First-principles data

Q: What does DFT-PBEsol give for ordered CoGe0.25Si0.75 (R3) (biaxially strained by +3% in the (10-10) plane)?
A: The c-axis lattice parameter is 7.943 Å, the calculated density is 7.206 g/cm³, the average nearest-neighbor distance is 2.312 Å, the distance from silicon to the closest atom in its first coordination shell is 2.277 Å, the longest center-to-vertex distance in the Si coordination polyhedron is 2.855 Å and the strain component in the direction normal to (10-10) is -2.114 %.

Task: estimate the DFT-PBEsol result for LuScSi2O7 (C2) (+0.8% biaxial strain in the (010) plane).
Answer: longest center-to-vertex distance in the Si coordination polyhedron 1.644 Å and strain component in the direction normal to (010) -0.853 %

Q: What does DFT-PBEsol give for ordered Ga0.625Al0.375N (P3m1) (uniaxial strain ε = +1% along [1-100])?
A: The a is 3.177 Å, the c-axis lattice parameter is 20.43 Å, the calculated density is 5.072 g/cm³, the average nearest-neighbor distance is 1.919 Å, the distance from aluminum to the closest atom in its first coordination shell is 1.897 Å and the longest center-to-vertex distance in the Al coordination polyhedron is 1.921 Å.

Q: What does PET-MAD-S 1.6 (machine-learned potential) give for Ge3S2Te (P-3m1)?
A: The shear modulus (VRH average) is 38.12 GPa, the E_VRH is 93.98 GPa, the stiffness matrix element C11 is 108.5 GPa, the stiffness matrix element C12 is 32.37 GPa, the stiffness matrix element C13 is 40.16 GPa and the stiffness matrix element C33 is 86.24 GPa.